Simulation summary

Compound & Symmetry & System & Theory & Mean distance from Be to 3 Sb neighbours (for the defect's Be, 64-site cell, one k-point) [Å] \\
\hline
zinc-blende gallium antimonide & F-43m & Sb vacancy defect paired with Be incorporated on the Ga sublattice, trigonal C_3v center, charge q = +2 & HSE06 at r2SCAN's lattice & 2.410 \\